DFT results

Pb4Cd3SnSe8 (Pm) by HSE12s -> calculated largest Eg near the Fermi energy 0.745 eV, calculated energy separation between the highest filled and lowest empty states 0.745 eV
SrTcO3, (110) film, about 10 Å thick (on the ordered crystal's own axes) by HSEsol -> calculated Eg 1.62 eV
ScZrRuAg (P4mm), (110) surface plane, 4.5 Å thin film by r2SCAN+D3(BJ) -> electron work function 3.66 eV
NiTaO4 (I41md), neutral O vacancy (next to 2 Ni and 1 Ta), 36-atom cell by r2SCAN -> net μ_spin per cell 8 μB, largest atomic spin magnetic moment 1.433 μB
Hf3Cu4Si2 (P-62m), (10-10) surface plane, 16.2 Å thin film by PBEsol -> electron work function 3.58 eV
Ca2MgPd2 (Immm), (100) surface, 8.6 Å film by vdW-DF-cx -> electron work function 2.51 eV
RbLiO (Pnma), (100) surface plane, 9.7 Å thin film by LDA -> calculated minimum direct band gap 1.169 eV
Mg4TiPt5 (P4/mmm), (110) surface plane, 8.3 Å thin film by v2-sregTM -> near-Fermi-level density of states (DOS, window half-width ≈ 0.2 eV) 0.465 states/eV per atom
Nb3Cu (Pm-3n) by HSEsol -> calculated Eg 0.00 eV
MnPt3Cu (Cmcm), (010) surface plane, 9.2 Å thin film by PBEsol (remark: not the ground state) -> near-Fermi-level density of states (DOS, window half-width ≈ 0.2 eV) 0.924 states/eV per atom, near-EF spin polarization 45.91 %, largest atomic spin magnetic moment 3.338 μB
NbNiGe (Pnma), (100) surface plane, 6.2 Å thin film by PBEsol -> surface energy γ 2.84 J m⁻²
Co2PdNi2 (R-3m), (10-11) surface plane, 8.8 Å thin film by r2SCAN+rVV10 (remark: doubtful: it includes the strain energy of another functional's geometry) -> surface energy γ 2.44 J m⁻²